interstitial O in amorphous Ga-Zn oxide (Ga:Zn = 2:1), at a site where it rests at charge 0 as a peroxide ion, with O bonded to Ga at 1.94 Å, Ga at 1.96 Å, and O bonded to Ga at 1.89 Å, Zn at 2.33 Å | HSE06 (relaxed in HSE06) (remark: a learned potential made the glass; not checked against measurements, and a related check on crystals missed; the RPA puts such levels lower in energy; one site in one model) | transition level ε(0/2-) measured down from the CBM: 1.71 eV
interstitial H in amorphous In-Ga-Zn oxide (In:Ga:Zn = 5:1:6), 162-atom sample no. 1 | HSE (remark: a learned potential made the glass; not checked against measurements; the RPA puts such levels lower in energy) | Ec − E(+1/-1) between the ground-state sites of the two charge states (q = -1: hydride only): -1.15 eV